DFT results

* orthorhombic Li₃Mg₃Ag₂ [Amm2], under biaxial strain of +1% in the (001) plane: PET-OMat-S (machine-learned potential) atomic volume 18.8 Å^3/atom
* orthorhombic ZrPtSi₂ [Pmc2₁]: PET-OMAD-S (machine-learned potential) shear modulus (VRH average) 59.42 GPa, aggregate Young's modulus Y (VRH) 156.9 GPa, Poisson's ratio (Voigt–Reuss–Hill average) 0.320, longitudinal sound velocity vl (polycrystalline) 5.067 km/s, vt (polycrystal) 2.604 km/s, elastic Debye temperature θD 343.0 K
* orthorhombic Sn₃Zr₂TiO₉ [Amm2]: WC theoretical energy gap 1.94 eV
* monoclinic zirconium tetrachloride [P2/c]: TPSS theoretical energy gap 3.74 eV
* Ti2Pt2GeSi [Pmn21], +0.5% uniaxial strain along [010]: DFT-PBEsol energy difference ΔE with respect to the unstrained lattice 0.192 meV/atom, σ (uniaxial, tension positive) 0.964 GPa
* hexagonal copper(II) selenide, under biaxial strain of +0.8% in the (0001) plane: PET-OMat-S (machine-learned potential) energy difference ΔE with respect to the unstrained lattice 1.479 meV/atom, average in-plane normal stress (+ tensile, − compressive) 1.420 GPa
* monoclinic Sc₃In₂Al₃N₈ [C2/m], strained +2.25% in shear between [100] and [010]: DFT-PBEsol energy difference ΔE with respect to the unstrained lattice 2.834 meV/atom, shear stress σs 3.818 GPa
* trigonal AlBNP [P3m1], under biaxial strain of -3% in the (0001) plane, other dimensions fixed: GW (G₀W₀@PBEsol) theoretical energy gap 1.53 eV